DFT results

rhombohedral K2Ba3Ag18 [R-3m, No. 166] by r2SCAN+rVV10 -> mean specific surface energy of the Wulff polyhedron 0.43 J/m^2, percentage of total facet area from the dominant form in the equilibrium morphology 61 %, degree of flatness of the equilibrium particle shape 3.1, elongation of the Wulff shape 1, ECS sphericity 0.74, formation energy of a 5 nm nanoparticle 0.023 eV per atom
orthorhombic Cs4KBiTaO3 [Cmc2_1, No. 36] by r2SCAN+rVV10 -> mean specific surface energy of the Wulff polyhedron 0.22 J/m^2, percentage of total facet area from the dominant form in the equilibrium morphology 40 %, degree of flatness of the equilibrium particle shape 1.03, elongation of the Wulff shape 1.46, formation energy of a 5 nm nanoparticle -1.530 eV per atom
trigonal Sc3MgB4F [P3m1, No. 156] by DFT (r2SCAN) -> mean specific surface energy of the Wulff polyhedron 0.41 J/m^2, percentage of total facet area from the dominant form in the equilibrium morphology 84 %, degree of flatness of the equilibrium particle shape 10.52, elongation of the Wulff shape 1, ECS sphericity 0.43
cubic Cs3Ga13As10 [Pm-3, No. 200] by r2SCAN+rVV10 -> mean specific surface energy of the Wulff polyhedron 0.65 J/m^2, percentage of total facet area from the dominant form in the equilibrium morphology 52 %, degree of flatness of the equilibrium particle shape 1, elongation of the Wulff shape 1, ECS sphericity 0.98, formation energy of a 5 nm nanoparticle -0.282 eV per atom